At the ωB97M-V//ωB97X-D3(BJ) level, the gas-phase dissociation TiCl2(NH2)2⁺ → TiCl2(NH2) + NH2⁺ (remark: not checked against measurements; unsure, as CCSD(T) disagrees) shows a D(0 K) of 5.17 eV.
At the B2GP-PLYP-D3(BJ)//ωB97X-D3(BJ) level, cleavage of the RhH(OAc)–OAc bond in gas-phase RhH(OAc)$_{2}$ (remark: not checked against measurements) shows a D_0 of 4.15 eV.
According to HSE06, the vacancy-titanium pair (V$_{Si}$–Ti$_{Si}$) in 4H-CSi (4H polytype, charge -3, spin 1/2, on the hexagonal site of Si and the quasi-cubic site of Si, about C1 symmetry, nucleus: C with 3 Si at 1.80 to 1.82 Å, 3.37 Å from the atom with the most spin) (remark: rough, as it's sensitive to the k-mesh) has a ¹³C Fermi contact term a of 14.6 MHz and a dipolar ¹³C hyperfine coupling constant T (A∥ = a$_{iso}$ + 2T) of 5.78 MHz.
According to r2SCAN+rVV10, a free-standing (-101) film of 8 cation layers cut from monoclinic (P21/c) ZrO2 (with 2 H2O taken up on each face per 35 Å² cell) (remark: the same calculation in HSE06 missed its lab check; sensitive to the arrangement of H; the k-mesh can miss a band edge) has a mean bulk-based ionization potential (IP) of the top and bottom surfaces of 6.58 eV.
At the LDA level, polar orthorhombic (Pca21) ZrO2 with Sr on 3.12% of the cation sites and compensating vacancies on 1.56% of the O sites ((001) film at +2% biaxial strain, one quasi-random Zr31SrO63 cell, single domain, axis 1 the long one and 3 along the polarization as counted from fluorite) (remark: not checked against measurements) shows an elastic stiffness constant C$_{44}$ of 79 GPa, an elastic stiffness constant C$_{55}$ of 72 GPa and an elastic stiffness constant C$_{66}$ of 99 GPa.
According to HSE06, a Si dangling bond (two Si and one O back bonds) near the interface of La-doped HfO$_{2}$/SiO$_{2}$/Si(001) (interface 1 (SiO$_{2}$ on the upper Si(001) face), 0.5 Å into the Si) (remark: one site in one model; this method failed its lab check) has an effective correlation energy U (negative for negative-U behavior), charge state 0 of 0.90 eV.
According to r²SCAN, arsenic at the silicon position in alpha-quartz O$_{2}$Si in P3$_{2}$21, no. 154 (q = +1) (remark: such values missed their lab check; the frozen core may make Si's shifts 10 to 20% too large) has a Si 2p core-electron binding energy shift ΔCEBE referenced to defect-free bulk (initial-state model, mean of 4 atoms at a distance of 3.1 Å from the defect centre) of 1.26 eV.
At the LDA level, B-doped wurtzite GaN with B on 6.25% of cation sites (stress-free, Ga$_{45}$B$_{3}$N$_{48}$ SQS supercell, one configuration) (remark: not checked against measurements) shows a longitudinal acoustic velocity along c (open circuit) of 8.31 km s⁻¹.